compound  case  method  remark  ⁶⁷Zn quadrupolar coupling constant C_Q [MHz]
amorphous InGaZnO4 quenched at 270 K/ps  Zn atom (bonded to 4 O; 2.63 Å from the defect) at an O vacancy holding one H (charge +1; as H on metal; the missing O was bonded to 1 In, 1 Ga and 2 Zn; nearest metals Ga at 1.9 Å, Zn at 2.0 Å, In at 2.1 Å, Zn at 2.6 Å and Ga at 3.5 Å)  HSE06 on r²SCAN geometries  such values missed their lab check; a learned potential made the glass  29.5